Simulation summary

SevenNet-0 (machine-learned potential) run on La5B2N4O2 in P-1, substitutional sulfur impurity at the oxygen site (S_{O}), substituted fraction x = 1/4 finished: substitution energy = 2.3 eV
DFT (PBEsol) run on Ga2S2Te in I41md, substitutional hafnium impurity at the gallium site (Hf_{Ga}), substituted fraction x = 1/16 (remark: doubtful) finished: substitution energy = 0.2 eV
PET-MAD-S 1.6 (machine-learned potential) run on BiAg4Sr2Sb3 in C222, substitutional arsenic impurity at the antimony site (As_{Sb}) (4-fold site), substituted fraction x = 1/9 finished: substitution energy = 0.1 eV
MACE-MPA-0 (machine-learned potential) run on beta-Sr2SiO4 in P21/c, Rh substituting for Sr (17-fold site), 1 in 8 finished: substitution energy = 7.7 eV
DFT (r2SCAN) run on In7As3Sb4 in C2/m, Sn substituting for In (next to 1 As and 5 Sb), 1 in 21 finished: substitution energy = 0.2 eV
r2SCAN+SOC run on Ta3Sn in Pm-3n, Pb substituting for Ta, 1 in 24 (remark: doubtful: it includes the strain energy of another functional's geometry) finished: substitution energy = 1.7 eV
optB88-vdW run on Bi4Ge3O12 in I-43d, substitutional arsenic impurity at the bismuth site (As_{Bi}), substituted fraction x = 1/8 (remark: doubtful: it includes the strain energy of another functional's geometry) finished: substitution energy = 0.9 eV
DFT-LDA run on SrP3 in C2/m, substitutional arsenic impurity at the phosphorus site (As_{P}) (site 2 of 4), substituted fraction x = 1/24 (remark: doubtful: it includes the strain energy of another functional's geometry) finished: substitution energy = 0.3 eV
DFT (PBEsol) run on AlTi3C in Cmcm, substitutional nitrogen impurity at the carbon site (N_{C}), substituted fraction x = 1/6 finished: substitution energy = -2.3 eV
rev-vdW-DF2 run on cotunnite-type SnCl2, substitutional aluminum impurity at the tin site (Al_{Sn}), substituted fraction x = 1/8 finished: substitution energy = 0.1 eV
DFT (PBEsol) run on TaRu5Al4 in P4/mmm, Ir substituting for Ru (next to 4 Al, 6 Ru and 4 Ta), 1 in 20 finished: substitution energy = -0.4 eV
optB88-vdW run on LuO2 in C2/m, substitutional scandium impurity at the lutetium site (Sc_{Lu}), substituted fraction x = 1/8 (remark: doubtful: it includes the strain energy of another functional's geometry) finished: substitution energy = 0.1 eV